DFT results

crystal  space group  system  functional  theoretical bandgap energy [eV]
tetragonal InSc2YN4  #139  +2% axial strain along [110] at fixed cross-section  rSCAN  1.02